Simulation summary

AuBi₂Cs₃Rb₂ (space group No. 166), neutral vacancy on the Rb sublattice, supercell size: 32 atoms
functional: DFT-r2SCAN
net spin moment of the cell: 0.959 μB
largest spin moment on one atom: 0.051 μB

AgAuIn (space group No. 107)
functional: AM05
density of states within about 0.4 eV of the Fermi level: 0.325 states/eV per atom

IrSi₂Ti₂ (space group No. 127)
functional: DFT-r2SCAN
lattice constant a: 6.103 Å
lattice constant c: 3.914 Å
density: 7.841 g/cm³
mean distance to the nearest neighbour: 2.461 Å
shortest distance between two atoms: 2.363 Å

Ag₅Au₃Sn (space group No. 44)
functional: DFT-PBEsol
formation energy: -0.06 eV per atom

AlSn₂Y (space group No. 123), neutral Y on the Sn site, relative to the pure elements, supercell of 32 atoms
functional: OFR2
remark: doubtful: it includes the strain energy of another functional's geometry
formation energy: -0.35 eV

LaMg₄Y (space group No. 216), Hf dopant on an Y site, site fraction 1/8
functional: r2SCAN+SOC
density of states within about 0.4 eV of the Fermi level: 0.940 states/eV per atom

Ba₃Cr₂S₆ (space group No. 167)
functional: AM05
remark: not the ground state
largest spin moment on one atom: 2.973 μB

As₄BGa₄Sb (space group No. 160), (112̄0) face, slab thickness = 5.9 Å
functional: DFT-HSE06
ionization energy: 5.09 eV